First-principles data

Measurements on MoO3 (molybdite, Pnma) find a density of 4.709 g/cm³ (X-ray density). MoO3-II [P21/m] was studied in r2SCAN+U, where its ρ equals 4.61 g/cc and its ΔE vs. competing phases equals 29 meV atom⁻¹. Within r²SCAN, the trigonal Ti4Ta2PbC4Sb3(0001) surface [P-3m1] is found to have a r2SCAN energy change on adsorption of H2O without dissociation of -0.12 eV. Y4MgSi3 [I4/mcm] was studied in r²SCAN, where its elastic shear modulus equals 48 GPa and its tensile modulus equals 118 GPa. Within r²SCAN, tetragonal Sr2ThIr8PbGe6Si2 [P4/mmm] is found to have a magnetization M of 0.00 μ_B/atom. Within r2SCAN+rVV10, the orthorhombic Ba2La2GeSe3(001) surface [Pmma] is found to have a surface energy of 0.39 J/m2. tetragonal Ti6RhGa [P4/mmm] was studied in r²SCAN, where its formation energy equals -0.35 eV per atom. Within LDA, TiPt5Si [P4/mmm] is found to have a formation energy of -0.88 eV per atom. TlPbCl3 [Pnma] was studied in r²SCAN, where its elastic shear modulus equals 7 GPa and its tensile modulus equals 19 GPa. Sn(SO4)(SeO4) [P-3] was studied in r2SCAN+rVV10, where its energy of the next band above the CBM at the same k-point, relative to the CBM equals 0.63 eV, its smallest energy separation to the next band among states near the valence band maximum equals 0.00 eV, its hole effective mass in the lightest direction equals 11.93 mₑ, its largest principal effective mass of holes equals 16.5 mₑ, its magnitude of the exchange splitting of the valence band edge equals 0.00 eV and its separation ΔE between the top valence band and the next lower band at the hole band edge equals 0.17 eV. Within r²SCAN, the (310) surface of Ni3GaN [Pm-3m] (no spin) is found to have a work function φ of 4.79 eV. Within LDA, the (010) surface of LaThNiN [Cmcm] (no spin) is found to have a surface energy of 0.96 J/m2. chernovite (YAsO4) (face: (1 0 0), atoms: as cut) was studied in a search for surface states (r2SCAN), where its computed part of the energy gap Eg taken up by surface states equals 0.70 eV, its computed energy by which filled surface states extend into the bandgap equals 0.69 eV and its computed energy depth to which empty surface states extend into the bandgap equals 0.01 eV. triclinic AsP3S6 [P-1] was studied in HSE06+D3, where its magnetization M equals 0.00 μ_B/atom. Within LDA, a dilute Cu solute in Zr2Mo3C5 [P-6m2] is found to have an enthalpy of dissolution per Cu atom of 2.70 eV, a solution enthalpy ΔH_sol of Cu at the solid solubility limit of 2.70 eV, a misfit volume of Cu of 8.5 Å^3 and a solution enthalpy difference (at saturation minus from the element) of 0.00 eV. Within r2SCAN+U, Mg8AlV15O32 [R-3m] is found to have a bulk modulus B of 178 GPa. Within r²SCAN, rhombohedral MgTa2B6 [R-3m] is found to have a ρ of 9.18 g/cc, a ΔE vs. competing phases of -75 meV atom⁻¹, a cohesive energy (E_coh) of 6.75 eV per atom and a total DOS at the Fermi energy of 0.08 per eV per atom. Within r²SCAN, tetragonal ZrZnGa22As24 [I-4m2] is found to have a magnetization M of 0.00 μ_B/atom. Within r2SCAN+U, scaled to measurement, orthorhombic Ca2LaMg2Ge2O8(AsO4) [Ibca] is found to have a photoluminescence (PL) emission energy of divalent manganese from r2SCAN with a Hubbard U correction of 1.53 eV. the trigonal Mn2Be6Si(0001) surface [P-3m1] was studied in r²SCAN, where its surface energy equals 1.53 J/m2. orthorhombic Hf6ReZn5 [Cmmm] was studied in GGA-PBEsol, where its ρ equals 12.67 g/cc and its total DOS at the Fermi energy equals 0.47 per eV per atom. Within a hydrogen-like model (on r2SCAN+rVV10's band mass), Cu_Ge in trigonal Bi2Ge2Te5 (remark: a hydrogen-like estimate) is found to have an ionization energy of the deepest defect level, measured from the nearer band edge of 0.00 eV and a Cu acceptor level above the valence band maximum of 0.00 eV. Within r2SCAN+U+rVV10, Ni2SnRe2TeO14 [P3] is found to have a bulk modulus B of 60 GPa. the orthorhombic CuV2O6(310) surface [Pbcn] (slab: large) was studied in the study of adsorption in HSE06+D4 (starting from r2SCAN's structures), where its HSE06-D4 adsorption energy of OH equals 1.95 eV. orthorhombic Mn8CoNiPt6 [Ama2] was studied in r²SCAN, where its V/N equals 14.0 Å³/atom. Within HSE06, monoclinic LiMgZn2GaO5 [P21] is found to have a computed Eg (direct) of 3.94 eV. Within rev-vdW-DF2, 1T-NbTe2 is found to have a formation energy of -0.42 eV per atom. Within G0W0 from r2SCAN, 2H-SnS2 [P-3m1] (start: r²SCAN, carriers: electrons) is found to have a me* (G0W0, lightest direction) of 0.35 mₑ, an electron effective mass m* from one-shot GW along the axis of largest mass of 1.02 mₑ, an assured m*_DOS,e (G₀W₀) of 1.73 mₑ, an n-type Fermi surface complexity factor Nv*K* from G0W0 of 7.5 and an assured electron complexity factor (G0W0) of 7.5. Within r²SCAN, the trigonal Tl2Ca4Te5(0001) surface [P-3m1] is found to have an ionisation energy of 4.16 eV. trigonal Sr4ZrIr2O9 [P321] was studied in the study of doping limits (r2SCAN, against HSE06's band edges), where its lowest Fermi level attainable by p-type doping, referenced to the VBM equals -0.09 eV. Within r²SCAN, orthorhombic MgAlB6 [Cmce] is found to have a V/N of 9.7 Å³/atom. Within r²SCAN, MgZrN2 [R-3m] is found to have a ΔE vs. competing phases of 11 meV atom⁻¹. The (100) surface of NbNi4IrCuTe2 [C2/m] (no spin) was studied in r²SCAN, where its work function φ equals 4.28 eV.